At the HSE06 on r²SCAN geometries level, an In atom (with a share of the trapped electrons; neighbours O at 2.12, 2.14, 2.16 and 2.33 Å; nearest metal In at 2.90 Å; 3.68 Å from the defect) at an O vacancy holding one H (charge -1; as H on metal; the missing O was bonded to 3 In; nearest metals In at 2.0 Å, In at 2.2 Å, In at 2.3 Å, Ga at 3.2 Å and Zn at 3.6 Å) in low-density a-InGaZnO4 (ρ = 4.75 g/cm³) (remark: such values missed their lab check, which had only other elements; a learned potential made the glass; it may ionize in a larger cell; metals trap two of the electrons, and in HSE06 such forms are almost never as stable as charge +1) shows a ¹¹⁵In nuclear quadrupole coupling constant (C_Q) of 132 MHz and a ηQ of 0.70.